First-principles data

1. CuSb$_3$Zr$_2$ [P$\bar{4}$m2, #115]: GGA-PBEsol DOS within ~0.2 eV of E$_F$ 0.602 states/eV per atom, G$_{VRH}$ 51.35 GPa, E$_{VRH}$ 132.2 GPa, elastic modulus C$_{11}$ 158.2 GPa, elastic modulus C$_{12}$ 77.59 GPa, elastic modulus C$_{13}$ 72.52 GPa
2. CPbZr$_3$ [Cmcm, #63], biaxially strained by -1.6% in the (010) plane: PET-OMat-S (machine-learned potential) volume per atom 19 A^3/atom
3. Ir$_2$RuZr [P4/mmm, #123]: LDA DOS within ~0.2 eV of E$_F$ 1.067 states/eV per atom, average electron speed at the Fermi level 4.251 10⁵ m/s
4. Ag$_2$S [Cmcm, #63]: OFR2 reciprocal of the direction-averaged inverse hole effective mass 0.511 m_e [experimental value: Ag2S (α, acanthite, P21/c): hole mass = 1.096 m_e (polycrystal)]
5. HfO$_3$ [R$\bar{3}$m, #166]: RPA@r2SCAN formation enthalpy -2.0 eV per atom
6. Al$_4$Ca$_2$Ga$_3$Li [P$\bar{4}$m2, #115]: r2SCAN+rVV10 formation enthalpy -0.4 eV per atom
7. Heusler DyPbPd$_2$: HSE06 total magnetic moment per atom 1.3 μB/atom
8. hR24-WB3 [R-3m]: PET-OMat-S (machine-learned potential) formation enthalpy -0.3 eV per atom
9. Fe2TeS6 [P42/mnm], at 5 GPa: LDA calculated energy gap 0.0 eV
10. murdochite-type Mg$_6$MnO$_8$, [001] axis strained uniaxially by -1%: BEEF-vdW largest atomic spin magnetic moment 2.813 Bohr magnetons, strain energy 0.745 meV atom⁻¹, uniaxial stress (tension positive) -2.165 GPa
11. At$_2$FLa [R3m, #160]: rev-vdW-DF2 incompressibility 26 GPa
12. CoMn$_2$O$_4$S$_2$ [Cm, #8], [010] axis strained uniaxially by -0.8%: HISS largest atomic spin magnetic moment 2.956 Bohr magnetons
13. PdW [P4/nmm, #129]: MS-PBEl volume per atom 15 A^3/atom
14. HP-clinoenstatite MgO$_3$Si, biaxially strained by +2% in the (100) plane: HSE06 reflectivity at 589 nm 5.465 %, index of refraction n for 589 nm light 1.610, extinction coefficient at 589 nm 0.000, index of refraction n for 193 nm light 1.767, extinction coefficient at 193 nm 0.000 [experimental value: unstrained MgO3Si (enstatite): refractive index = 1.66 (at 589 nm, single listed value)]
15. Re$_2$S$_4$Te$_2$V [P3m1, #156]: rev-vdW-DF2 DOS within ~0.2 eV of E$_F$ 0.778 states/eV per atom, spin polarization P close to the Fermi level -11.07 %, largest atomic spin magnetic moment 0.671 Bohr magnetons
16. Ag$_3$BiO$_4$ [Amm2, #38]: HSE06 (remark: doubtful: it includes the strain energy of another functional's geometry) ΔE relative to the I$\bar{4}$2m configuration 72.62 meV atom⁻¹